Task: estimate the PBE+D3 result for CaZnOS (P63mc).
Answer: ΔHf -1.94 eV per atom

Task: estimate the HSE06+D3 result for rutile-type cobalt difluoride (remark: D3 may have made this false).
Answer: ΔHf -2.49 eV per atom
Experimentally, CoF2 (P42/mnm) has a formation enthalpy of -692.9 kJ/mol (298 K).

Task: estimate the r²SCAN+D4 result for osmium digermanide (OsGe2) (C2/m).
Answer: ΔHf -0.08 eV per atom

Q: What does HSEsol give for C15 YFe2 (Fd-3m)?
A: The ΔHf is 0.13 eV per atom.

Task: estimate the r²SCAN0 result for β-silver(I) iodide (P63mc).
Answer: ΔHf -0.46 eV per atom
As measured, AgI (P63mc) has a formation enthalpy of -62 kJ/mol (hexagonal, 298 K).

Task: estimate the rev-vdW-DF2 result for double perovskite tricalcium tungstate.
Answer: ΔHf -3.02 eV per atom
Experiment gives it a formation enthalpy of -2930.5 kJ/mol (298 K).

Task: estimate the B3LYP result for orthorhombic Ag2SO4 (Fddd).
Answer: ΔHf -0.96 eV per atom
In experiments on it, the formation enthalpy is -1.06 eV/atom (orthorhombic, 298 K).

Q: What does GGA-PBE give for InVO4 (Cmcm)?
A: The ΔHf is -2.06 eV per atom.

Q: What does B3LYP give for AuCu3-type YbIn3?
A: The ΔHf is -0.32 eV per atom.

Task: estimate the vdW-DF2 result for defect chalcopyrite ZnGa2S4 (I-4).
Answer: ΔHf -0.80 eV per atom

Q: What does r²SCAN give for 1T-zirconium(IV) sulfide?
A: The ΔHf is -1.79 eV per atom.
When it is measured, the formation enthalpy is -135.3 kcal/mol (298 K).

Q: What does GGA-PBEsol give for RuSe2 (Pa-3)?
A: The ΔHf is -0.48 eV per atom.
In the lab, it shows a formation enthalpy of -175.3 kJ/mol (298.15 K, weighted average of second- and third-law evaluations, selenium vapour pressure).